Computed values

| formula | system | method | remark | reorganisation energy λ for q = 0, starting at the q = -1 equilibrium geometry [eV] | electron–phonon coupling strength (Huang–Rhys factor) in charge state 0, from the geometry of charge state -1 | ħΩ (charge 0, 0/-1 configuration coordinate) [meV] | reorganisation energy λ for q = -1, starting at the q = 0 equilibrium geometry [eV] | electron–phonon coupling strength (Huang–Rhys factor) in charge state -1, from the geometry of charge state 0 | ħΩ (charge -1, 0/-1 configuration coordinate) [meV] |
|---|---|---|---|---|---|---|---|---|---|
| alpha-gallium mononitride | vacancy-manganese pair (V_{Ga}–Mn_{Ga}), net spin 5 μB at charge 0 and 4 μB at charge -1 | DD-r2SCAN | the spin is unsure; such values missed their lab check | 0.57 | 13 | 36 | 0.64 | 15 | 38 |